Computed values

trigonal SrSc2HfO6 in P-3m1 by GGA-PBEsol → formation energy per atom -3.33 eV/atom